According to r2SCANh, Au substituting for Hg in BeCdHgSe3 (space group P3m1) (1 in 4) has a calculated electronic gap between occupied and empty levels of 0.000 eV.
At the PBEsol level, substitutional S on the As site in Mg₂AsBr (space group R3m, #160) (25% S-doped) shows a calculated electronic gap between occupied and empty levels of 0.000 eV.
At the r2SCAN+rVV10 level, substitutional Bi on the W site (next to 6 Se) in W₂Mo₂S₃Se₅ (space group P3m1, #156) (1/6 substitution) shows a calculated electronic gap between occupied and empty levels of 0.000 eV.
According to HSE06, a neutral F interstitial in Cu2O (space group Pn-3m) (24-atom cell) has a calculated electronic gap between occupied and empty levels of 0.000 eV and a largest local spin magnetic moment μ_spin of 0.174 μB.
According to HSE06@PBE, PdTe₂ (space group Pa-3, #205) (remark: doubtful) has a calculated electronic gap between occupied and empty levels of 0.153 eV.
According to PBE+D3(BJ), substitutional Cl on the Se site (site 1 of 3) in Bi₂TeSe (space group P3m1, #156) (1/9 substitution) has a calculated electronic gap between occupied and empty levels of 0.000 eV.
According to r²SCAN, TaNb₃N₄ (space group Pmm2, #25) has a calculated electronic gap between occupied and empty levels of 0.000 eV.
At the PBE+D3(BJ) level, a neutral missing Mo atom in WMoS₄ (space group P-6m2, #187) (24-atom simulation cell, +2% equibiaxial strain parallel to (0001)) (remark: doubtful: the moment doesn't fit the electron count, so bands are partly filled on this k-mesh) shows a calculated electronic gap between occupied and empty levels of 0.000 eV.
At the r²SCAN level, a neutral missing Al atom (site 2 of 2) in Sc₃InAl₂N₆ (space group P3m1, #156) (periodic cell with 48 atoms) (remark: doubtful: the moment doesn't fit the electron count, so bands are partly filled on this k-mesh) shows a calculated electronic gap between occupied and empty levels of 0.000 eV.
According to PBEsol, substitutional Cl on the N site (site 2 of 2) in 413 MAX phase Ti₄AlN₃ (16.7% Cl-doped) has a calculated electronic gap between occupied and empty levels of 0.000 eV.
According to PBE, neutral antisite As on the Al sublattice (site 1 of 4) in Ga₄Al₄As₃Sb₅ (space group P1, #1) (periodic cell with 32 atoms) has a calculated electronic gap between occupied and empty levels of 0.000 eV.
At the vdW-DF level, substitutional Au on the Ni site in NiFeSb (space group R3m, #160) (1/8 substitution) shows a calculated electronic gap between occupied and empty levels of 0.000 eV.